At the rev-vdW-DF2 level, the surface step SiHI3* → SiHI2* + I* on the Ni termination of δ-Ni2Si(100) (cell axes b < a < c) covered beforehand with 2.9 PF3 per nm² (1.05 nm² cell) (remark: the layer rearranges into a higher form than its reference, and a lower one may exist) shows a length of the breaking Si-I bond in the transition state of 3.64 angstrom, a rigid-slab imaginary frequency at the first-order saddle point, given as a positive number of 38 cm^-1, a Q_ads^TS (Bader, net) of -0.04 e and a ΔE_ZPE‡ for the forward reaction of 0.00 eV.

At the LAK with a full core hole on r2SCAN geometries level, an O atom (neighbours Ga at 1.97 Å (which has 5 O), Zn at 1.97 Å (4 O), Zn at 1.99 Å (4 O), Zn at 2.08 Å (5 O)) in amorphous Ga-Zn mixed oxide with a molar Ga-to-Zn ratio of 1:2 (defect-free, quenched sample 3, 1 eV broadening, energy scale calibrated to ZnO's measured peak) (remark: not checked against measurements; a learned potential made the glass) shows a X-ray absorption cross-section σ at O K-edge peak 1 of 2 of 1.33 Mb and an absolute height of the 2nd of 2 peaks in the oxygen K-edge absorption spectrum of 0.42 Mb.

According to ωB97M-V//r2SCAN+rVV10, the reaction Zr* + 4 F* + 3 HCOOH(g) → Zr vacancy + ZrF(HCOO)3(g) + 3 HF(g) at a top Zr atom (originally bonded to 6 F; already out on the surface, 6.4 Å from its lattice site) on fluorinated monoclinic ZrO2(-111), with 18.0 F per nm² (in a rebuilt form of the surface, 1.33 nm² cell) (remark: r2SCAN+rVV10 missed its lab check on which materials etch; the surface has many rebuilt forms, and lower ones may exist; the surface is metastable, as it has a lower form) has an energy change of the overall reaction per etched atom of 2.99 eV.

At the r2SCAN+rVV10 level, a 4-atom Mg cluster on bare TaC(100) (lowest form found, unreacted with the surface) (remark: this method missed its lab check) shows an average adatom–adatom binding energy per atom of the cluster, isolated-adatom reference (positive = attractive) of 0.62 eV, an energy required to detach a single atom from the cluster onto the bare surface as an isolated adatom of 0.94 eV, an E_f/atom, referenced to the bulk metal of -0.08 eV, an E_b = (E_slab + n E_atom − E_cluster/slab)/n of 1.89 eV and a binding energy relative to separate adsorbed clusters of 2 and 2 atoms (positive if bound) of 1.03 eV.

According to RPBE, a pseudomorphic Mo bilayer on the Ru(0001) surface (remark: the added element's arrangement is assumed) has a workfunction of 4.79 eV.

According to rev-vdW-DF2, the cyclic fragment cyclo[CH(SiH)CHCHCHCH] adsorbed at the Mo/Si-terminated (110) facet of tetragonal MoSi2 (remark: this method missed its lab check) has a ΔE_f (vs. SiH4(g), CH4(g), H2(g)) of 4.03 eV.

According to PBEsol, randomly distributed Hf_Mo substitutional defects in Mo (molybdenum) (Im-3m) (12.0 per 100 lattice sites) has an RMS atomic displacement from lattice sites of 0.05 angstrom and a maximum principal strain of any cell against the equal-volume ideal crystal, uncertainty up to 2 percentage points of 0.1 %.

At the LDA level, the polar Pca2₁ phase of HfO2 with 6.25 cat.% Gd and compensating vacancies on 1.56% of O sites ((001) film at 0% biaxial strain, one quasi-random Hf30Gd2O63 cell, uniform polarization reversal with oxygen crossing the cation planes, through Pbcm) (remark: the same calculation in r2SCAN+rVV10 missed its lab check; real films switch at far lower fields) shows a homogeneous-switching coercive field from the path's steepest slope, forward of 18.9 MV/cm and an intrinsic coercive field from the maximum slope of the switching path, backward of 18.8 MV/cm.

According to HSE06 on r2SCAN geometries, an In atom (bonded to 5 O; 2.71 Å from the defect) at interstitial H (charge -1; as a hydroxyl; nearest metals In at 2.4 Å, In at 2.5 Å, In at 2.7 Å, In at 2.9 Å and Ga at 3.2 Å) in amorphous In-Ga-Zn oxide (In:Ga:Zn = 10:1:1) (remark: such values missed their lab check, which had only other elements; a learned potential made the glass; it may ionize in a larger cell; metals trap two of the electrons, and in HSE06 such forms are almost never as stable as charge +1; includes a lasting rearrangement of the glass) has a ¹¹⁵In NMR quadrupolar coupling parameter C_Q of 400 MHz.

According to r2SCAN, a Ga atom (bonded to 4 O; 3.21 Å from the defect) at an O vacancy holding one H (charge -1; as H on metal; the missing O was bonded to 1 In, 1 Ga and 2 Zn; nearest metals Ga at 1.7 Å, Zn at 1.9 Å, Zn at 1.9 Å, In at 2.6 Å and Ga at 3.2 Å) in amorphous In-Ga-Zn oxide (In:Ga:Zn = 4:2:3) (remark: such values missed their lab check; a learned potential made the glass; metals trap two of the electrons, and in HSE06 such forms are almost never as stable as charge +1; the sign means little, as η is near 1) has a ⁷¹Ga quadrupolar coupling constant C_Q of 17.2 MHz and a quadrupolar asymmetry parameter η_Q of 0.95.

At the HSE06 on r2SCAN+rVV10 geometries level, vanadium-doped 2H-MoS2 (P63/mmc) at a doping level of 5.8×10²⁰ atoms/cm³ (3.12% Mo-site substitution) (bulk layered crystal, periodic array of neutral dopants, at the undoped r2SCAN+rVV10 lattice, no spin-orbit coupling) (remark: this method missed its lab check) shows a c-axis optical mass m*_opt (undoped host, rigid bands, same hole concentration) of 1.02 m0 and a Drude optical mass transverse to c for the rigid valence bands of the undoped host with the same number of holes of 0.711 m0.

According to ωB97M-V//r2SCAN+rVV10, the etch reaction MnCl2(s) + 2 HCOOH(g) → Mn(HCOO)2(g) + 2 HCl(g) of MnCl2 (bulk) (R-3m) (remark: only r2SCAN+rVV10 has a lab check's verdict) has an energy change of the overall reaction per etched atom of 2.76 eV.

At the HSE06 level, V_Si near the interface of SiO2 on the 4H polytype of SiC, (1-100) face (3.8 Å into the 4H-SiC from interface 2, at a site bonded to 4 C) (remark: one site in one model; one charge is only metastable; this method missed its lab check) shows a Fermi level above the 4H-SiC VBM at which charge states -3 and -4 have equal formation energy of 3.33 eV, a -3/-4 transition level below the CBM of 4H-SiC of -0.20 eV, a defect level (-3/-4) above E_V of a-SiO2 of 5.82 eV and a (-3/-4) charge transition level below the CBM of amorphous SiO2 of 1.65 eV.

According to HSE06, B_{Zr} in zircon (ZrSiO4) (remark: not checked against measurements) has a q_max (stable charge states) of 3 e and a lowest stable charge state of -1 e.

At the r2SCAN level, an O atom (bonded to 4 In; 3.14 Å from the defect) at an O vacancy (charge 0; the missing O was bonded to 2 In and 1 Zn; nearest metals Zn at 1.7 Å, In at 2.1 Å, In at 2.5 Å, Zn at 2.7 Å and In at 3.0 Å) in amorphous In-Zn oxide (In:Zn = 5:1) (remark: not checked against measurements; a learned potential made the glass; it may ionize in a larger cell; with the core hole its sign may differ) shows an initial-state O 1s core-level binding energy shift relative to the O average in the defect-free film of -0.30 eV and an initial-state chemical shift of the O 1s XPS binding energy from the same atom's defect-free value of -0.26 eV.

According to PBEsol on rescaled r2SCAN geometries, a free-standing (001) nanofilm (thickness 1.78 nm) of TiSi2 (titanium disilicide) (Cmcm) (10 atomic layers) (remark: not checked against measurements) has an excess energy with respect to bulk at 0 K of 0.177 eV atom⁻¹ and an excess energy normalized by the nominal surface area at 0 K of 1.80 J/m².

According to TASK on r2SCAN geometries, SiGe (F-43m) with Tl on 1.56% of the Si sites (3.7×10²⁰ cm⁻³) (ordered alloy, periodic array of neutral dopants, at the undoped r2SCAN lattice, no spin-orbit coupling) (remark: not checked against measurements) has a no. of itinerant holes per dopant atom of 1.

According to RPBE on rescaled r2SCAN geometries, the Cu-O pair (Cu on Ni's site and O off-centre on a vacant Ni site) in NiAl (Pm-3m) (CsCl type structure, 108-site supercell) (remark: not checked against measurements; may include binding to the vacancy beside O; only an order of magnitude, with no vibrational entropy) has a log10 of the equilibrium association constant K = [XY]/([X][Y]) in dilute solution at 100 °C (pair and free-solute concentrations per host atom) of 1.6 and a log10 of the equilibrium association constant K = [XY]/([X][Y]) in dilute solution at 400 °C (pair and free-solute concentrations per host atom) of 1.5.

According to HSE06, Hg_{Si} in zincblende SiGe (F-43m) (an ordered alloy, charge -1, spin 1/2, about Cs symmetry, nucleus: Ge with 4 Si at 2.39 to 2.40 Å, 3.82 Å from the atom with the most spin) (remark: sensitive to the k-mesh) has a Voronoi spin population of the atom of 0.029 electrons, a net s-electron spin within the atom's projector augmented-wave sphere of 0.002 electrons, a net p-electron spin within the atom's projector augmented-wave sphere of 0.017 electrons and a d-projected spin magnetization within the atom's PAW sphere of 0.001 electrons.

At the rev-vdW-DF2 level, Al(CH3)2Cl adsorbed on Al-terminated Al3Ta(110) precovered with 3.6 N(CH3)2 per nm² (1.4 nm² cell) (remark: this method missed its lab check on clean surfaces) shows an adsorption energy, with more negative values meaning stronger binding of -0.70 eV and a coverage-induced change in adsorption energy from the clean surface (positive if weaker) of 0.82 eV.

At the HSE06 level, a nearest-neighbor Ca_{Hf}–W_{Hf} pair in m-hafnium dioxide (charge +1, spin 1/2, about C1 symmetry, nucleus: Hf with 7 O at 2.05 to 2.26 Å, 3.78 Å from the atom with the most spin) (remark: this charge is never the stable one; the isotropic part lacks core polarization) shows a ¹⁷⁷Hf Fermi contact hyperfine interaction of -3.10 MHz and a dipolar ¹⁷⁷Hf hyperfine coupling constant T (A∥ = a_iso + 2T) of 0.05 MHz.

At the ωB97M-V/SMD//B3LYP-D4 level, the aqueous reaction Si(NH2)2(NHSiH3)2 + H2O2 → NH3 + Si(NH2)(OOH)(NHSiH3)2 (undissociated molecules at 1 mol/L in pure water, no explicit solvent) (remark: checked against only a few measurements) shows a ΔG of reaction (25 °C) of -34.4 kJ/mol and an electronic energy of reaction of -34.2 kJ/mol.

At the r2SCAN on HSE06 geometries level, a nearest-neighbor Mg_{Ga}–V_{P} pair in GaP (gallium monophosphide) (charge +1, spin 1/2, about C3v symmetry, nucleus: Ga with 4 P at 2.36 to 2.39 Å, 3.67 Å from the atom with the most spin, mean of 3 alike) (remark: this charge is never the stable one) shows a Voronoi spin population of the atom of 0.006 electrons.

At the PBEsol level, the solute element W at the (111)-oriented free surface of Rh (metallic rhodium) (Fm-3m) (unreconstructed, with the B step (close-packed, with a triangular microfacet), on the vicinal (332) surface with terraces 12.3 Å wide, one W per 8.0 Å of step, relative to W in place of a top-layer Rh atom in the terrace's middle) (remark: not checked against measurements) shows a site energy of the solute embedded in the step edge in place of one rhodium atom of 0.22 eV, a relative energy of the solute on a first-layer Rh lattice site at the base of the step of -0.56 eV, a site energy E_site as an adatom attached to the step edge (bulk reference for the extra host Rh atom) of 1.22 eV and an energy of the terrace adatom site, with the extra Rh atom at its bulk chemical potential of 2.43 eV.